First-principles data

formula  space group  system  theory  remark  result
InGaZnO4  P2/m, no. 10  (W(In)–Mg(Zn)) defect complex, Ga and Zn ordered in rows, charge +1, spin 1, on the In site with 6 O at a mean 2.19 Å, about C1 symmetry, nucleus: Ga with 5 O at 1.86 to 2.16 Å, 3.6 Å from the atom with the most spin  r2SCAN on HSE06 geometries  sensitive to the k-mesh  quadrupole coupling eQVzz/h of ⁶⁹Ga 16.0 MHz; net spin on the atom (in its Voronoi cell) 0.002 electrons
Pd2Si  P-62m, no. 189  point defect Mg(Pd), the lowest of the inequivalent sites  r2SCAN  -  Bader charge of Mg 1.64 e; magnetic moment of Mg 0 μB; relaxation volume 3.6 Å³; shortest Mg-Pd distance 2.74 Å; shortest Mg-Si distance 2.77 Å
(101) surface of α-cristobalite SiO2 with 4.9 Q³ silanols per nm²  -  reaction O-As(NMe2)2* + H2O → O-As(NMe2)(OH)* + HNMe2 (co-reactant's ligand exchange; following O-H* + As(NMe2)3 → O-As(NMe2)2* + HNMe2; the grafted As is bonded to one O of the surface), 1.63 nm² cell  HSE06-D3(BJ)//r2SCAN+rVV10 with a CCSD(T) cluster correction  r2SCAN+rVV10 missed its lab check on barriers  activation barrier (from the adsorbed state) 1.29 eV; transition-state energy (relative to the separated reactants) 0.55 eV; reverse barrier (from the adsorbed products) 0.05 eV
gas-phase formation of GeH3I and AlHI2 from GeH4 and AlI3 via ligand exchange  -  -  PW6B95-D3(BJ)//ωB97X-D3(BJ)  not checked against measurements  reaction enthalpy at 298 K 64.2 kJ/mol
bixbyite In2O3  Ia-3  P on In's site, C2-symmetric In site, charge +2  r2SCAN + T-matrix  not checked against measurements; the defect's scattering is probably a little low; a charged defect's resonance can depend on the cell's size  lowest resonant phonon-scattering frequency (sharp or broad, from the scattering phase shifts) 2.1 THz
hydroxylated β-Ga2O3 substrate, (010) face, OH site density 5.8 nm^-2 (terminal) and 5.8 nm^-2 (bridging)  -  reaction O-H* + GaMe2Cl → O-GaMeCl* + CH4 (first ligand exchange), 1.37 nm² cell  ωB97M-V//r2SCAN+rVV10  r2SCAN+rVV10 missed its lab check on barriers; a lower path may exist  activation barrier (from the adsorbed state) 1.49 eV; transition-state energy (relative to the separated reactants) -0.13 eV; reverse barrier (from the adsorbed products) 1.48 eV
Si(111) functionalized with OH at one per top Si atom  -  one impact of a neutral 25 eV Ar atom, incident along the normal, aimed at a point 0.1 Å from the highest Si atom, on a line that passes 0.70 Å from H 2.1 Å above the top and 0.18 Å from O 1.7 Å above the top, slab at 0 K, depths below the host's highest atom, negative above it  r2SCAN molecular dynamics  one trajectory, not a mean  distance from the projectile to its nearest atom (at 1.2 fs) 2.96 Å; distance from the projectile to its nearest atom (at 7.1 fs) 2.34 Å; distance from the projectile to its nearest atom (at 13 fs) 1.80 Å; distance from the projectile to its nearest atom (at 20.3 fs) 1.62 Å; distance from the projectile to its nearest atom (at 21.4 fs) 1.61 Å; distance from the projectile to its nearest atom (at 44.6 fs) 2.35 Å
alpha-Al2O3  R-3c  C on O's site next to Y on Al's site, charge 0, spin 1, about C1 symmetry, nucleus: O with 4 Al at 1.85 to 1.99 Å, 2.63 Å from the atom with the most spin  HSE06  -  net p spin on the atom (in its PAW sphere) 0.037 electrons